{"compound": "A15 PtV3", "space_group": "Pm-3n", "system": "aluminum-for-platinum substitution, x_Al = 25%", "method": "r2SCAN+SOC", "DOS within ~0.4 eV of EF [states/eV per atom]": 0.992}
{"compound": "NbV4Fe5", "space_group": "P4/mmm", "method": "DFT-PBEsol", "DOS within ~0.4 eV of EF [states/eV per atom]": 1.113, "spin polarization P close to the Fermi level [%]": 28.76, "maximum local spin moment [μB]": 0.966}
{"compound": "BiIrBa2O6", "space_group": "P-1", "method": "rev-vdW-DF2", "DOS within ~0.4 eV of EF [states/eV per atom]": 0.448, "spin polarization P close to the Fermi level [%]": -42.81, "maximum local spin moment [μB]": 1.113}
{"compound": "Pb3CuHf5", "space_group": "P6_3/mcm", "method": "DFT-r2SCAN", "DOS within ~0.4 eV of EF [states/eV per atom]": 0.680}
{"compound": "Zn4Au2Mg3", "space_group": "C2/m", "method": "DFT (LDA)", "DOS within ~0.4 eV of EF [states/eV per atom]": 0.304}
{"compound": "Pt3Rh4Fe2", "space_group": "C2/m", "method": "DFT-HSE06", "remark": "not the ground state", "DOS within ~0.4 eV of EF [states/eV per atom]": 0.568, "spin polarization P close to the Fermi level [%]": -21.05, "maximum local spin moment [μB]": 3.655}
{"compound": "Co5Ti3", "space_group": "Cmmm", "system": "tungsten-for-titanium substitution (10-fold site), site fraction 1/12", "method": "DFT-r2SCAN", "remark": "doubtful", "DOS within ~0.4 eV of EF [states/eV per atom]": 0.641, "spin polarization P close to the Fermi level [%]": 15.85, "total magnetic moment per cell [μB]": 10.86, "maximum local spin moment [μB]": 1.597}
{"compound": "Sr2Pt3AuSi4", "space_group": "P-4m2", "system": "neutral Si vacancy (site 2 of 3), 40-atom cell", "method": "DFT-HSE06", "DOS within ~0.4 eV of EF [states/eV per atom]": 0.377}
{"compound": "Nb2AlSb3", "space_group": "P-4m2", "system": "neutral Sb interstitial, 24-atom cell", "method": "r2SCAN+SOC", "DOS within ~0.4 eV of EF [states/eV per atom]": 0.355}
{"compound": "beta′-Mg9Si5", "system": "manganese-for-magnesium substitution (4-fold site), site fraction 1/18", "method": "DFT-PBEsol", "DOS within ~0.4 eV of EF [states/eV per atom]": 0.219, "spin polarization P close to the Fermi level [%]": -16.41, "total magnetic moment per cell [μB]": 4.51, "maximum local spin moment [μB]": 3.465}
{"compound": "AlCu3Ca4", "space_group": "Pmm2", "system": "neutral aluminum monovacancy, supercell size: 32 atoms", "method": "optB88-vdW", "DOS within ~0.4 eV of EF [states/eV per atom]": 0.666}
{"compound": "Hf2Pt2Se5Te3", "space_group": "Pm", "system": "neutral Te vacancy (site 3 of 3), 24-atom cell", "method": "rVV10", "DOS within ~0.4 eV of EF [states/eV per atom]": 0.323}
{"compound": "NiP2", "space_group": "Pnnm", "system": "silver-for-nickel substitution, x_Ag = 25%", "method": "DFT-HSE06", "DOS within ~0.4 eV of EF [states/eV per atom]": 0.268}
{"compound": "Ni5Si2", "space_group": "P2/m", "system": "Pt substituting for Ni (11-fold site), 1 in 20", "method": "DFT-r2SCAN", "DOS within ~0.4 eV of EF [states/eV per atom]": 0.569}
{"compound": "Ga6ScMg", "space_group": "P4/mmm", "method": "DFT-HSE06", "DOS within ~0.4 eV of EF [states/eV per atom]": 0.344}
{"compound": "NbHf4N5", "space_group": "I4/m", "method": "WC", "DOS within ~0.4 eV of EF [states/eV per atom]": 0.268}
{"compound": "Zr3Co2Ga4", "space_group": "P-6", "system": "neutral Co-on-Ga antisite (9-fold site), 27-atom cell", "method": "DFT-r2SCAN", "DOS within ~0.4 eV of EF [states/eV per atom]": 0.661}
{"compound": "TiHf7C2N2", "space_group": "Pmm2", "system": "tungsten-for-hafnium substitution (site 4 of 5), site fraction 1/21", "method": "DFT-HSE06", "DOS within ~0.4 eV of EF [states/eV per atom]": 0.345}
{"compound": "Hf7SrC8", "space_group": "P4/mmm", "system": "dopants far apart", "method": "DFT (LDA)", "DOS within ~0.4 eV of EF [states/eV per atom]": 0.288}
{"compound": "Re4W2Ti", "space_group": "I4mm", "method": "DFT-PBEsol", "DOS within ~0.4 eV of EF [states/eV per atom]": 0.760}
{"compound": "Zr10Mo10B2C13", "space_group": "P1", "system": "middle pair", "method": "r2SCAN+D3(BJ)-ATM", "DOS within ~0.4 eV of EF [states/eV per atom]": 0.431}
{"compound": "Ta3B4", "space_group": "Immm", "method": "vdW-DF2", "DOS within ~0.4 eV of EF [states/eV per atom]": 0.276}
{"compound": "Ni2Rh3Hf3B", "space_group": "P-62m", "system": "neutral nickel monovacancy, supercell size: 27 atoms", "method": "r2SCAN+rVV10", "DOS within ~0.4 eV of EF [states/eV per atom]": 0.440}
{"compound": "AlB2-type YB2", "system": "chlorine-for-boron substitution, site fraction 1/16", "method": "DFT-HSE06", "DOS within ~0.4 eV of EF [states/eV per atom]": 0.220}
{"compound": "Cu5Pd6V", "space_group": "Cmmm", "method": "r2SCAN+SOC", "DOS within ~0.4 eV of EF [states/eV per atom]": 0.570}
{"compound": "PtLaAs", "space_group": "P6_3/mmc", "system": "neutral arsenic monovacancy, supercell size: 36 atoms", "method": "DFT-HSE06", "DOS within ~0.4 eV of EF [states/eV per atom]": 0.240}
{"compound": "SnGe3C2", "space_group": "P3m1", "method": "r2SCAN+D3(BJ)", "DOS within ~0.4 eV of EF [states/eV per atom]": 0.135}
{"compound": "Ni3Ti5", "space_group": "P4/mmm", "method": "BEEF-vdW", "DOS within ~0.4 eV of EF [states/eV per atom]": 1.103}
{"compound": "ZrCo4Pd", "space_group": "F-43m", "system": "Ni substituting for Co, 1 in 16", "method": "DFT-r2SCAN", "DOS within ~0.4 eV of EF [states/eV per atom]": 0.937, "spin polarization P close to the Fermi level [%]": -61.32, "total magnetic moment per cell [μB]": 23.69, "maximum local spin moment [μB]": 1.835}
{"compound": "In3Pd2", "space_group": "P-3m1", "system": "yttrium-for-palladium substitution, x_Y = 8.33%", "method": "r2SCAN+rVV10", "DOS within ~0.4 eV of EF [states/eV per atom]": 0.304}
{"compound": "Ti2Hf2GeSi7", "space_group": "C2", "system": "aluminum-for-germanium substitution, site fraction 1/4", "method": "DFT-HSE06", "DOS within ~0.4 eV of EF [states/eV per atom]": 0.276}
{"compound": "AlGa2LaMg", "space_group": "I-4m2", "system": "neutral gallium monovacancy, supercell size: 25 atoms", "method": "DFT-r2SCAN", "DOS within ~0.4 eV of EF [states/eV per atom]": 0.341}